Computed values

Formula; Space group; Method; Remark; E_form [eV per atom]
MoSnTe4; Pmmn, no. 59; DFT (LDA); doubtful: it includes the strain energy of another functional's geometry; -0.02